First-principles data

Within PET-OMAD-S (machine-learned potential), AgInSiSe4 [I-4, No. 82] is found to have a bulk modulus B of 34 GPa. MgZr3N [Pm-3m, No. 221] was studied in r2SCAN meta-GGA, where its bulk modulus B equals 133 GPa.